DFT results

When the reaction O-H* + MoO2Cl2 → O-MoO2Cl* + HCl at a full inhibitor layer of butylamine (bound by BuNH2 + OH* → C4H10N* + H2O; 3.6 per nm²), less one molecule per cell, on OH-terminated amorphous Al₂O₃ (7.2 OH nm⁻²) (10 Pa gas pressure, 1.11 nm² cell) is calculated with transition-state theory on ωB97M-V//r2SCAN+rVV10 (remark: not checked against measurements; an unconfirmed saddle; one patch of a glass that a learned potential made; the slab has a lower form; with estimated vibrations), the Arrhenius activation energy of the reaction from the adsorbed state (400 °C) is 0.85 eV, the log10 of the rate constant of the reaction from the adsorbed state in s⁻¹ (400 °C) is 6.8, the log10 of the reverse rate constant in s⁻¹ (400 °C) is 8.4 and the log10 of the reaction probability per collision (400 °C) is -1.3.